DFT results

- Si, nitrogen–oxygen defect pair (N(Si)–O(i)), charge +1, Cs symmetry, local vibrational mode: the 3rd highest of 3: DFT (r2SCAN) harmonic wavenumber ν̃ 566 cm⁻¹, harmonic frequency calculated in the 64-atom host supercell with one k-point 561 cm⁻¹, harmonic vibrational frequency with the defect's ¹⁴N replaced by ¹⁵N 554 cm⁻¹